Calculations on 3C-SiC (F-43m) with Ge on 0.926% of the Si sites (4.5×10²⁰ cm⁻³) (periodic array of neutral dopants, at the undoped r2SCAN lattice, no spin-orbit coupling) with TASK on r2SCAN geometries (remark: the same calculation in HSE06 missed its lab check) yield a calculated doping-induced band gap change between the host-like band edges of 0.003 eV.
Calculations on Si3Ge:As (P-4m2, 4.17% of Si sites, [As] = 1.5×10²¹ cm⁻³) (ordered alloy, periodic array of neutral dopants, site beside 2 Si and 2 Ge, at the undoped r2SCAN lattice, site symmetry mm2, no spin-orbit coupling) with TASK on r2SCAN geometries (remark: the same calculation in HSE06 missed its lab check; another form is close in energy, and other methods may prefer it) yield a calculated doping-induced band gap change between the host-like band edges of 0.012 eV.
With LAK on r2SCAN geometries, we obtain for N-doped 4H-SiC (P6₃mc, 0.781% of C sites substituted, 3.8×10²⁰ cm⁻³) (neutral impurity under periodic boundary conditions, hexagonal-layer site surrounded by 4 Si, site-symmetry group 3m, cell held at the undoped r2SCAN lattice, without spin-orbit coupling) (remark: the same calculation in HSE06 missed its lab check; another form is close in energy, and other methods may prefer it) a calculated doping-induced band gap change between the host-like band edges of -0.015 eV.
With LAK on r2SCAN geometries, we obtain for InAs (F-43m) with C on 6.25% of the As sites (1.1×10²¹ cm⁻³) (periodic array of neutral dopants, at the undoped r2SCAN+rVV10 lattice, no spin-orbit coupling) (remark: the same calculation in HSE06 missed its lab check) a calculated doping-induced band gap change between the host-like band edges of -0.189 eV.
With LAK on r2SCAN geometries, we obtain for ZnO (P63mc) with Mo on 6.25% of the Zn sites (2.6×10²¹ cm⁻³) (periodic array of neutral dopants, at the undoped r2SCAN lattice, no spin-orbit coupling) (remark: the same calculation in HSE06 missed its lab check) a calculated doping-induced band gap change between the host-like band edges of 0.026 eV.
Calculations on zinc-blende SiC (3C, F-43m) with 3.7% As substitution on the C sublattice (1.8×10²¹ dopants/cm³) (periodic dopants in charge state q = 0, undoped lattice parameters from r2SCAN, w/o SOC) with HSE06 on r2SCAN geometries (remark: this method missed its lab check) yield a calculated doping-induced band gap change between the host-like band edges of -0.345 eV.
With r2SCAN on r2SCAN+rVV10 geometries, we obtain for 2H-MoTe2 (P63/mmc) with Ta on 3.12% of the Mo sites (4.1×10²⁰ cm⁻³) (bulk layered crystal, periodic array of neutral dopants, at the undoped r2SCAN+rVV10 lattice, no spin-orbit coupling) (remark: the same calculation in HSE06 missed its lab check) a calculated doping-induced band gap change between the host-like band edges of -0.017 eV.
Calculations on 0.463 at.% C-substituted Ge (Fd-3m, impurity density 2.0×10²⁰ cm⁻³) (periodically doped with neutral impurities, r2SCAN cell parameters from before doping, excluding SOC, CB edge read at the L point) with r²SCAN (remark: the same calculation in HSE06 missed its lab check; other states lie between the host-like edges; the band edge that is followed isn't the host's outermost in this method) yield a calculated doping-induced band gap change between the host-like band edges of -0.025 eV.
With r²SCAN, we obtain for Si3Ge:Sb (P-4m2, 12.5% of Ge sites, [Sb] = 1.5×10²¹ cm⁻³) (ordered alloy phase, periodic dopants in the neutral charge state, undoped r2SCAN lattice vectors, spin-orbit effects omitted) (remark: the same calculation in HSE06 missed its lab check) a calculated doping-induced band gap change between the host-like band edges of -0.123 eV.
With LAK on r2SCAN geometries, we obtain for H-doped ZnO (P63mc, 6.25% of O sites substituted, 2.6×10²¹ cm⁻³) (ordered neutral dopants, r2SCAN lattice parameters of the pristine host, site symmetry 3m, spin-orbit coupling neglected) (remark: the same calculation in HSE06 missed its lab check; another form is close in energy, and other methods may prefer it) a calculated doping-induced band gap change between the host-like band edges of 0.415 eV.
With TASK on r2SCAN geometries, we obtain for Si3Ge in the P-4m2 structure with 3.12% substitution of Ge by Sb (3.8×10²⁰ cm⁻³) (ordered alloy phase, periodic dopants in the neutral charge state, undoped r2SCAN lattice vectors, spin-orbit effects omitted) (remark: the same calculation in HSE06 missed its lab check) a calculated doping-induced band gap change between the host-like band edges of -0.068 eV.
Calculations on hexagonal GaN (P63mc) in which Sn substitutes for 1.39% of the Ga (dopant concentration 6.1×10²⁰ cm⁻³) (periodic dopants in charge state q = 0, undoped lattice parameters from r2SCAN, w/o SOC) with TASK on r2SCAN geometries (remark: the same calculation in HSE06 missed its lab check) yield a calculated doping-induced band gap change between the host-like band edges of -0.099 eV.
Calculations on 2H-WSe2 (P63/mmc) with Re on 4.17% of the W sites (6.7×10²⁰ cm⁻³) (bulk layered crystal, periodic array of neutral dopants, at the undoped r2SCAN+rVV10 lattice, site symmetry mm2, no spin-orbit coupling) with LAK on r2SCAN+rVV10 geometries (remark: not checked against measurements; another form is close in energy, and other methods may prefer it; other states lie between the host-like edges) yield a calculated doping-induced band gap change between the host-like band edges of 0.023 eV.
Calculations on Sc-substituted InGaZnO4 (R3m, 25% of the In sublattice, 3.1×10²¹ cm⁻³) (periodically doped crystal, Ga and Zn segregated by layer, neutral dopants, cell held at the pristine r2SCAN size and shape, no spin-orbit interaction) with HSE06 on r2SCAN geometries (remark: this method missed its lab check) yield a calculated doping-induced band gap change between the host-like band edges of 0.280 eV.
With LAK on r2SCAN+rVV10 geometries, we obtain for substitutionally doped 2H-MoSe2 (P63/mmc, Re on Mo, site fraction 12.5%, N_Re = 2.0×10²¹ cm⁻³) (layered crystal in bulk form, neutral dopant superlattice, r2SCAN+rVV10 cell parameters of the undoped host, SOC excluded) (remark: the same calculation in HSE06 missed its lab check) a calculated doping-induced band gap change between the host-like band edges of -0.006 eV.
With r²SCAN, we obtain for Si-site-doped SiGe (F-43m) with 7.3×10²⁰ Ga atoms per cm³ (3.12% of that sublattice) (ordered alloy phase, periodic dopants in the neutral charge state, undoped r2SCAN lattice vectors, spin-orbit effects omitted) (remark: the same calculation in HSE06 missed its lab check) a calculated doping-induced band gap change between the host-like band edges of -0.054 eV.
With LAK on r2SCAN geometries, we obtain for Bi-doped 4H-SiC (P6₃mc, 1.3×10²¹ cm⁻³, 2.78% of Si sites substituted) (neutral dopant in a periodic supercell, quasi-cubic site with 4 C neighbors, undoped r2SCAN lattice parameters, 3m site symmetry, without SOC) (remark: not checked against measurements; another form is close in energy, and other methods may prefer it; its carriers are neither clearly free nor bound) a calculated doping-induced band gap change between the host-like band edges of -0.153 eV.
With LAK on r2SCAN geometries, we obtain for Ge-site-doped SiGe (F-43m) with 3.7×10²⁰ B atoms per cm³ (1.56% of that sublattice) (ordered alloy phase, periodic dopants in the neutral charge state, undoped r2SCAN lattice vectors, spin-orbit effects omitted) (remark: the same calculation in HSE06 missed its lab check) a calculated doping-induced band gap change between the host-like band edges of -0.011 eV.
With TASK on r2SCAN geometries, we obtain for InGaZnO4 (R3m) with La on 25% of the In sites (3.1×10²¹ cm⁻³) (crystal with Ga and Zn in separate layers, periodic array of neutral dopants, at the undoped r2SCAN lattice, no spin-orbit coupling) (remark: the same calculation in HSE06 missed its lab check) a calculated doping-induced band gap change between the host-like band edges of 0.321 eV.
Calculations on hexagonal GaN (P63mc) in which Se substitutes for 2.08% of the N (dopant concentration 9.2×10²⁰ cm⁻³) (periodic dopants in charge state q = 0, undoped lattice parameters from r2SCAN, w/o SOC) with r²SCAN (remark: the same calculation in HSE06 missed its lab check) yield a calculated doping-induced band gap change between the host-like band edges of -0.004 eV.
Calculations on β-Ga2O3 (space group C2/m) doped with 1.6×10²¹ cm⁻³ Zr (4.17% substitution on the Ga sublattice) (uncharged dopants in a regular array, each next to 6 oxygen atoms, r2SCAN lattice as before doping, mirror-only site symmetry, SOC ignored) with TASK on r2SCAN geometries (remark: the same calculation in HSE06 missed its lab check) yield a calculated doping-induced band gap change between the host-like band edges of 0.094 eV.
With LAK on r2SCAN+rVV10 geometries, we obtain for 2H-MoSe2 (P63/mmc) substitutionally doped with bromine to 5.0×10²⁰ cm⁻³ (1.56% of the selenium sites) (layered crystal in bulk form, neutral dopant superlattice, r2SCAN+rVV10 cell parameters of the undoped host, SOC excluded) (remark: the same calculation in HSE06 missed its lab check) a calculated doping-induced band gap change between the host-like band edges of -0.065 eV.
With TASK on r2SCAN geometries, we obtain for In-site-doped InAs (F-43m) with 5.6×10²⁰ Be atoms per cm³ (3.12% of that sublattice) (non-SOC calculation, ordered array of charge-neutral dopants, undoped r2SCAN+rVV10 cell parameters) (remark: the same calculation in HSE06 missed its lab check) a calculated doping-induced band gap change between the host-like band edges of 0.034 eV.
With HSE06 on r2SCAN geometries, we obtain for F-43m GaAs with [C_As] = 1.4×10²¹ cm⁻³ (6.25% of As sites) (periodic dopants in charge state q = 0, undoped lattice parameters from r2SCAN, w/o SOC) (remark: this method missed its lab check) a calculated doping-induced band gap change between the host-like band edges of -0.265 eV.